{"formula": "Ga₂MgPt₃", "sg": "No. 191", "xc": "DFT (r2SCAN)", "L*": 82, "CIELAB red-green coordinate a*": 0.00, "CIE 1976 b* coordinate": 2, "chroma (C*_ab)": 2}
{"formula": "Ni₂Sc₃Sn₄", "sg": "No. 12", "xc": "DFT (r2SCAN)", "average volume of scandium atoms by Bader partitioning [Å3]": 12.6, "average volume of nickel atoms by Bader partitioning [Å3]": 15.5, "average volume of tin atoms by Bader partitioning [Å3]": 28.6}
{"formula": "Al₃La₂Rh", "sg": "No. 166", "xc": "DFT (r2SCAN)", "ΔH_f [eV per atom]": -0.66}
{"formula": "Ti4RhPd3", "sg": "P4/mmm", "xc": "DFT (r2SCAN)", "N_3d(E_F) of Ti in states/(eV·Ti atom)": 1.20, "N_4d(E_F) of Rh in states/(eV·Rh atom)": 0.30, "N_4d(E_F) of Pd in states/(eV·Pd atom)": 0.26}
{"formula": "AuBaIn₄", "sg": "No. 63", "xc": "DFT (r2SCAN)", "volume-normalised absorption cross-section of a small spherical particle in water over 400–700 nm [μm²/μm³]": 15, "volume-normalised absorption cross-section of a small spherical particle in water over 700–1350 nm [μm²/μm³]": 3.3}
{"formula": "gallium germanium telluride (GaGeTe)", "sg": "No. 166", "xc": "r2SCAN+rVV10", "Ga 4s PDOS per atom integrated over occupied states": 1.2, "mean energy of the filled gallium 4s states measured from the valence band edge [eV]": -7.33, "Ga 4p PDOS per atom integrated over occupied states": 1.9, "Ge 4s PDOS per atom integrated over occupied states": 1.3, "mean energy of the filled germanium 4s states measured from the valence band edge [eV]": -9.28, "Ge 4p PDOS per atom integrated over occupied states": 2.7}
{"formula": "Co₂Fe", "sg": "No. 63", "xc": "DFT (r2SCAN)", "ΔH_f [eV per atom]": -0.11}
{"formula": "Co₅Si₄Y₂", "sg": "No. 69", "xc": "DFT (r2SCAN)", "net spin moment [μB per atom]": 0.00}